Computed values

compound  symmetry  theory  reflectance at 589 nm [%]  refractive index at 589 nm  refractive index at 193 nm  extinction coefficient at 193 nm
SrPbH₆  R-3, No. 148  PBEsol  35.30  3.157  1.599  2.115